Calculations on magnesium cadmium zinc oxide (MgCdZn<sub>2</sub>O<sub>4</sub>) (I-42m, no. 121) with PBE (remark: doubtful: it includes the strain energy of another functional's geometry) yield a mixing energy relative to CdZnO<sub>2</sub> and MgZnO<sub>2</sub> in the P-4m2 structure of 0.945 meV per atom.
Calculations on magnesium cadmium zinc oxide (MgCd<sub>2</sub>Zn<sub>3</sub>O<sub>6</sub>) (C2, no. 5) with AM05 (remark: doubtful: it includes the strain energy of another functional's geometry) yield a mixing energy relative to CdZnO<sub>2</sub> and MgZnO<sub>2</sub> in the P-4m2 structure of 4.887 meV per atom.